Computed values

Formula; Space group; System; Theory; Adsorption energy of O by a learned potential, on a structure that it relaxed and DFT didn't [eV]
Rh4GaGe3(10-11) surface; R3; -; learned potential, on a structure that it relaxed and DFT didn't; 0.87
W2NiB2(010) surface; Immm; -; learned potential, on a structure that it relaxed and DFT didn't; -0.713
Mn5Fe5Si6(010) surface; Amm2; slab: large; learned potential, on a structure that it relaxed and DFT didn't; -0.40
Ni2In-type MnNiGa(11-20) surface; -; slab: large; learned potential, on a structure that it relaxed and DFT didn't; -0.625